{"compound": "Eu2Rh5B4", "space_group": "Fmmm", "system": "(001) surface, ending in 3 Rh over 2 B", "method": "r2SCAN", "workfunction [eV]": 4.27}
{"compound": "Y2NiPt3Ge4", "space_group": "P-4m2", "system": "(100) surface, ending in YPt2Ge2 over YNiPtGe2", "method": "r2SCAN", "workfunction [eV]": 4.29}
{"compound": "Ca2Zn3Ga4Ge(001) slab", "space_group": "P-4m2, no. 115", "system": "outermost layer half a layer of Ca, subsurface Zn", "method": "r2SCAN", "workfunction [eV]": 2.93}
{"compound": "LaAuAl(101) slab", "space_group": "Pnma, no. 62", "system": "outermost layer La, subsurface LaAu", "method": "r2SCAN", "workfunction [eV]": 2.57}
{"compound": "Fe3Al13(11-20) slab", "space_group": "R3c, no. 161", "system": "outermost layer half a layer of Al, subsurface 2 Al", "method": "r2SCAN", "workfunction [eV]": 4.18}
{"compound": "Mo2Ir3B5", "space_group": "Imm2", "system": "(011) surface, ending in Mo over B, Ir, B, Mo and Ir", "method": "r2SCAN", "workfunction [eV]": 4.66}
{"compound": "Ba2Rh2In3(001) slab", "space_group": "C2/m, no. 12", "system": "outermost layer Rh, subsurface Ba", "method": "r2SCAN", "workfunction [eV]": 2.37}
{"compound": "sigma-Ta2Al(110) slab", "system": "outermost layer Al (out of TaAl2), subsurface Ta6Al2", "method": "r2SCAN", "workfunction [eV]": 4.36}